Ca20Si8O42C3 (P1) was studied in r²SCAN, where its signed distance to the hull of all other phases (positive above) equals 45 meV atom⁻¹ and its cohesive energy per atom equals 6.13 eV atom⁻¹.